Calculations on a H interstitial in CaBi₂O₄ in C2/m with r²SCAN with HSE06 band edges (remark: further charges may be stable) yield an emission width at 300 K (hole capture at charge 0) of 0.61 eV.
With r²SCAN with HSE06 band edges, we obtain for a Mn-for-Al substitution in CaAl₂SiO₆ in Cc (Wyckoff position 4a (0.3, 0.4, 0.97)) (remark: further charges may be stable) an emission width at 300 K (electron capture at charge +1) of 0.84 eV.
Calculations on Cl on O's site in wolframite-type ScTaO4 in P2/c (site 4g at 0.24 0.12 0.59) with r²SCAN with HSE06 band edges (remark: further charges may be stable) yield an emission width at 300 K (hole capture at charge 0) of 0.69 eV.
Calculations on a Te-on-Sb antisite defect in ZnAlSbTe in R3m with r²SCAN+rVV10 with HSE06 band edges yield an emission width at 300 K (hole capture at charge -1) of 0.29 eV.
Calculations on Al on Hf's site in Li2HfO3 in C2/c with r²SCAN with HSE06 band edges (remark: further charges may be stable) yield an emission width at 300 K (electron capture at charge 0) of 0.87 eV.
Calculations on a Eu-for-La substitution in La₂Si₂O₇ in C2/m with r²SCAN with HSE06 band edges yield an emission width at 300 K (hole capture at charge -1) of 0.66 eV.
With r²SCAN with HSE06 band edges, we obtain for a Li-for-Zn substitution in Zn₄V₂O₉ in P2₁ (Wyckoff position 2a (0.26, 0.38, 0.74)) an emission width at 300 K (electron capture at charge 0) of 0.59 eV.
With r²SCAN+rVV10 with HSE06 band edges, we obtain for a P self-interstitial in ordered In₀.₈₇₅Al₀.₁₂₅P in F4̄3m an emission width at 300 K (hole capture at charge -1) of 0.30 eV.
With r²SCAN with HSE06 band edges, we obtain for interstitial Na in ZrO2 in P42/nmc (remark: further charges may be stable) an emission width at 300 K (hole capture at charge 0) of 0.55 eV.
With r²SCAN with HSE06 band edges, we obtain for Dy on Zn's site in ZnP2S6 in C2/c an emission width at 300 K (hole capture at charge 0) of 0.46 eV.
With r²SCAN with HSE06 band edges, we obtain for interstitial Li in UO3 in Pm-3m (remark: The perfect crystal gains by a distortion that a defect or a carrier set off in another calculation, so it is probably unstable at 0 K, and these numbers are for the undistorted form) an emission width at 300 K (hole capture at charge 0) of 0.49 eV.
With HSE, we obtain for a Ta-for-Zn substitution in sphalerite ZnSe (remark: further charges may be stable) an emission width at 300 K (electron capture at charge +2) of 0.29 eV.